First-principles data

α-cristobalite SiO2(101) with 4.9 single silanols per nm², reaction O-Zr(C5H5)(NMe2)2* + NH3 → O-Zr(NH2)(NMe2)2* + CpH (co-reactant's ligand exchange; following O-H* + ZrCp(NMe2)3 → O-Zr(C5H5)(NMe2)2* + HNMe2; the grafted Zr is bonded to one O of the surface), 1.63 nm² cell by r2SCAN+rVV10 → Hirshfeld charge of the reacting N atom (at the transition state) -0.33 e, Hirshfeld charge of the reacting H atom (at the transition state) 0.05 e, highest occupied level of the slab (after the step, with any gaseous product gone, relative to vacuum) -5.29 eV, lowest unoccupied level of the slab (after the step, with any gaseous product gone, relative to vacuum) -1.18 eV, change in the cell's outward dipole (after the step, with any gaseous product gone, from the surface before the step) -0.11 e Å
β-Ga2O3 (C2/m), Ca on Ga's site, on the Ga site with 6 O neighbours at a mean 2.00 Å, net spin 2 μB at charge +1 and 1 μB at charge 0, in a metastable form at charge 0 by DFT-HSE06 (remark: from an extrapolated curve; such values missed their lab check) → relaxation energy (charge +1, from the geometry of charge 0) 0.92 eV, Huang Rhys factor (charge +1, from the geometry of charge 0) 25
GaP, substitutional Ta on the Ga site, charge 0, spin 1, about Td symmetry, nucleus: P with 3 Ga at 2.37 Å and 1 Ta at 2.42 Å, 2.42 Å from the atom with the most spin, mean of 4 alike by DFT-HSE06 → net spin on the atom (in its Voronoi cell) 0.043 electrons, net s spin on the atom (in its PAW sphere) -0.006 electrons, net p spin on the atom (in its PAW sphere) -0.031 electrons, net d spin on the atom (in its PAW sphere) 0.019 electrons
Si-O bond breaking in the organosilicate low-k cluster Si(CH3)2(OH)-OSiH3 by HO2⁻ in aqueous solution, the O-O bond of HO2⁻ staying intact, plus 3 explicit H2O, etchant conc. 1 M, proceeding associatively by ωB97M-V/SMD//B3LYP-D4 (remark: this method missed its lab check) → gas-phase electronic part of the Gibbs energy barrier at 25 °C 21.4 kJ/mol, continuum solvation part of the Gibbs energy barrier at 25 °C 24.6 kJ/mol, zero-point part of the Gibbs energy barrier at 25 °C 3.6 kJ/mol, thermal enthalpy part of the Gibbs energy barrier at 25 °C -3.6 kJ/mol, entropic (-TΔS) part of the Gibbs energy barrier at 25 °C 10.5 kJ/mol
α-Al2O3, Mg-H pair (Mg(Al)–H(i)), total spin moment of 1 μB in the -1 charge state and 0 μB in the -2 charge state, with a metastable structure in the -1 charge state by r2SCAN + one-dimensional multiphonon theory with HSE06 coupling (remark: one charge is never the lowest (negative U); the pair isn't bound at some charges; such values missed their lab check badly, and real capture can be far faster) → direct multiphonon capture cross-section at 300 K (electron capture at charge -1) 7.3e-16 cm²
Si0.5Ge0.5(100) surface whose Si–Ge dimers bear OH at Si and H at Ge, zigzagging across the row, recoil ejection of Si(OH) from the surface, surface-normal impulse toward the vacuum on all of Si(OH), linked to the slab by 3 Si–Ge bonds, its Si located 2.10 Å below the uppermost atom, 1.22 nm² cell at 0 K by DFT-r2SCAN → mean length of its Si-Ge bonds to the surface (before the kick) 2.41 Å, Si-O bond length within the group (before the kick) 1.66 Å, O-H bond length within the group (before the kick) 0.96 Å, total Bader charge of the group (before the kick) 0.36 e
In-Ga-O in the amorphous phase (In:Ga at. ratio 1:2), O atom (bonded to 3 Ga at 1.83 to 2.13 Å), sample 7, generated by quenching, no defect introduced by r2SCAN with semicore states (remark: such values missed their lab check; a learned potential made the glass) → quadrupole coupling C_Q of ¹⁷O 5.68 MHz
bilayer of GaSe-type GaInS2 (S-Ga-In-S from the bottom) on SnS2 sliding from AbC AccA to AbC BaaB stacking, atomic planes listed from the bottom, A/B/C for anions, layers strained to share one in-plane unit cell by r2SCAN+rVV10 (remark: not checked against measurements) → lattice constant 3.682 Å, biaxial strain of the SnS2 layer 0.74 %, biaxial strain of the GaSe-type GaInS2 (S-Ga-In-S from the bottom) layer -0.74 %, magnitude of the electrostatic potential step across a lone GaSe-type GaInS2 layer on this lattice 0.437 V, change in the electrostatic potential step (vacuum above minus below) -40.7 mV, switchable 2D polarization (half the magnitude of the change in the vertical dipole per area) 0.180 pC/m
In-Zn-O in the amorphous phase (In:Zn at. ratio 2:1), O atom (of those within 4 Å) whose 1s level changes most at interstitial H (charge -1) by LAK on r2SCAN geometries (remark: such values missed their lab check; a learned potential made the glass; some sites may ionize in a larger cell; some sites aren't minima in HSE06; some sites include a lasting rearrangement of the glass; most sites probably have a lower form) → size of the quadrupole coupling C_Q of ¹⁷O (mean over 33 sites) 3.19 MHz, size of the quadrupole coupling C_Q of ¹⁷O (lowest of 33 sites) 1.03 MHz, size of the quadrupole coupling C_Q of ¹⁷O (highest of 33 sites) 5.18 MHz, scatter (1σ) of the size of the quadrupole coupling C_Q of ¹⁷O (over 33 sites) 1.12 MHz, size of the quadrupole coupling C_Q of ¹⁷O (mean over the 4 sites where it's bonded to 2 In and 1 Zn) 4.38 MHz, size of the quadrupole coupling C_Q of ¹⁷O (mean over the 4 sites where it's bonded to 2 In and 2 Zn) 3.15 MHz
clean Pd(100) surface after uptake of 19.8 Cl atoms/nm², 1.21 nm² slab cell by r2SCAN+rVV10 (remark: a rebuilt layer, which a real surface needn't reach; its electronic state is in doubt; r2SCAN+rVV10's magnetism here may be an artefact; this method missed its lab check on level shifts) → work function 6.09 eV, change in work function from the unmodified surface 0.96 eV
hydroxylated m-HfO2(-111), OH_t = 2.3 nm⁻² and OH_br = 2.3 nm⁻² (t = terminal, br = bridging), reaction W(CO)6 → W(CO)5* + CO (neutral ligand's displacement), in-plane supercell area 1.31 nm² by HSE06-D3(BJ)//r2SCAN+rVV10 (remark: not checked against measurements; a more strongly bound state lies off this path) → adsorption energy before reaction (negative if bound) -1.01 eV
gas-phase dissociative electron attachment e⁻ + MgCl(OSiMe3) → MgCl⁻ + OSiMe3 by CCSD(T)//ωB97X-D3(BJ) (remark: not checked against measurements) → thermochemical threshold energy at 0 K 3.53 eV